Compound & Symmetry & Functional & Remark & Result \\
\hline
orthorhombic AlZnY$_2$ & Amm2 & PBEsol & - & relative total energy (Fm$\bar{3}$m phase taken as zero) 41.72 meV atom⁻¹; Voigt-Reuss-Hill Poisson ratio ν$_{VRH}$ 0.256; longitudinal wave speed c$_L$ in a polycrystal 4.793 km/s; v$_t$ (polycrystal) 2.743 km/s; Debye temperature from elastic constants 318.2 K \\
ZrGe & F-43m & LDA & - & relative total energy (Fm$\bar{3}$m phase taken as zero) 1135 meV atom⁻¹ \\
rhombohedral HfSrF$_6$ & R$\bar{3}$m & RPA@r2SCAN & - & relative total energy (Fm$\bar{3}$m phase taken as zero) 38.25 meV atom⁻¹ \\
hexagonal Rb$_2$O & P6$_3$/mmc & r2SCAN & doubtful: it includes the strain energy of another functional's geometry & relative total energy (Fm$\bar{3}$m phase taken as zero) 50.28 meV atom⁻¹ \\